First-principles data

the reaction MoH2Cp2* → MoHCp2* + H* on Mo(110) precovered with 11.4 O per nm² (supercell area of 1.75 nm²) was studied in RPBE//rev-vdW-DF2 (remark: the layer has a lower arrangement that the search missed; the barrier may be far too high, as the path may not begin at the reactant's lowest pose; the layer rearranges into a higher form than its reference, and a lower one may exist; a lower path, on which other bonds change too, may exist; it binds differently on the clean surface), where its energy of the transition state less that on the clean surface, both relative to the gas equals 4.82 eV.
Within optB88-vdW//rev-vdW-DF2, CH₃CH(CH₃)OH* → CH₃C(CH₃)OH* + H* on EtCp-precovered Ru(0001) (1.9 EtCp/nm²) (supercell area of 1.59 nm²) (remark: the same calculation in rev-vdW-DF2 missed its lab check on clean surfaces' barriers; the clean surface's cell may differ in width) is found to have an energy of the transition state less that on the clean surface, both relative to the gas of 0.27 eV.
the reaction H2* → 2 H* on Rh(211) precovered with 15.0 H per nm² (1.07 nm² cell) was studied in optB88-vdW//rev-vdW-DF2 (remark: the same calculation in rev-vdW-DF2 missed its lab check on clean surfaces' barriers; getting through the layer probably has a higher barrier; it binds differently on the clean surface), where its energy of the transition state less that on the clean surface, both relative to the gas equals 0.58 eV.
the reaction SiH4* → SiH3* + H* on Ni/Si-terminated NiSi(111) precovered with 1.9 (Cp) per nm² (supercell area of 1.54 nm²) was studied in RPBE//rev-vdW-DF2 (remark: the surface itself rearranges; the clean surface's cell may differ in width; the clean surface's value is doubtful; it binds differently on the clean surface), where its energy of the transition state less that on the clean surface, both relative to the gas equals -0.18 eV.